DFT results

Calculations on TiCu3 [Pmmn] (-3% uniaxial strain along [010], other dimensions held) with DFT-r2SCAN yield a mean distance to the nearest neighbour of 2.498 Å, a shortest distance from Ti to its first shell of neighbours of 2.533 Å and a longest distance from Ti to its first shell of neighbours of 2.618 Å.

Calculations on CZTSe [I-42m] (-2.4% uniaxial strain along [110], other dimensions held) with DFT-PBEsol yield a mean distance to the nearest neighbour of 2.397 Å, a shortest distance from Sn to its first shell of neighbours of 2.571 Å and a longest distance from Sn to its first shell of neighbours of 2.581 Å.

With DFT-r2SCAN, we obtain for zirconium ditelluride [Fd-3m] (on the lattice of TiTe2) a mean distance to the nearest neighbour of 2.863 Å and a mean distance from the Zr site to its 6 nearest neighbours of 2.863 Å.

With DFT-r2SCAN, we obtain for Ca2SnF8 [C2/m] (+0.75% shear strain between [010] and [001]) a mean distance to the nearest neighbour of 2.066 Å, a shortest distance from Sn to its first shell of neighbours of 1.936 Å and a longest distance from Sn to its first shell of neighbours of 1.991 Å.